Computed values

Q: What does r²SCAN give for amorphous Si52La31B17 oxide (remark: a learned potential made the glass)?
A: The static dielectric constant is 9.42.

Task: estimate the r²SCAN result for amorphous Ge30Te45Se25 (remark: a learned potential made the glass).
Answer: static dielectric constant 18.2

Task: estimate the r²SCAN result for amorphous ZnO-In2O3-SiO2 (35.7 mol% SiO2 and 19 mol% In2O3, balance ZnO) (remark: a learned potential made the glass).
Answer: static dielectric constant 10.7

Q: What does r²SCAN give for amorphous Si35Y34Al31 oxynitride with 50% N (remark: a learned potential made the glass)?
A: The static dielectric constant is 13.2.

Task: estimate the r²SCAN result for amorphous Ti77Si23 oxide (remark: a learned potential made the glass).
Answer: static dielectric constant 20.4

Q: What does r²SCAN give for amorphous Hf59Nb23Ta18 oxide (remark: a learned potential made the glass)?
A: The static dielectric constant is 18.9.

Q: What does r²SCAN give for amorphous Si65Al35 oxynitride with 22% N (remark: a learned potential made the glass)?
A: The static dielectric constant is 6.47.

Task: estimate the r²SCAN result for amorphous Al2O3-doped HfO2 (21.2 mol% Al2O3) (remark: a learned potential made the glass).
Answer: static dielectric constant 15.3

Q: What does r²SCAN give for amorphous Si0.5La0.35Zr0.15OxNy (N/(N+O) = 0.08) (remark: a learned potential made the glass)?
A: The static dielectric constant is 14.4.

Q: What does r²SCAN give for amorphous SiO2-K2O-Na2O-P2O5 (20 mol% K2O, 7.3 mol% Na2O and 6 mol% P2O5, balance SiO2) (remark: a learned potential made the glass)?
A: The static dielectric constant is 5.99.

Q: What does r²SCAN give for amorphous Ta2O5-Al2O3 (35 mol% Al2O3, balance Ta2O5) (remark: a learned potential made the glass)?
A: The static dielectric constant is 15.0.

Task: estimate the r²SCAN result for amorphous Al0.76B0.24OxNy (N/(N+O) = 0.24) (remark: a learned potential made the glass).
Answer: static dielectric constant 8.37

Q: What does r²SCAN give for amorphous Al50Si28Y12B10 oxynitride with 50% N (remark: a learned potential made the glass)?
A: The static dielectric constant is 9.45.

Q: What does r²SCAN give for amorphous Nb0.77Si0.23O2.385 (remark: a learned potential made the glass)?
A: The static dielectric constant is 17.3.

Task: estimate the r²SCAN result for amorphous PbO-Ta2O5 (33.3 mol% Ta2O5, balance PbO) (remark: a learned potential made the glass).
Answer: static dielectric constant 22.4

Task: estimate the r²SCAN result for amorphous Si60La40 oxide (remark: a learned potential made the glass).
Answer: static dielectric constant 12.4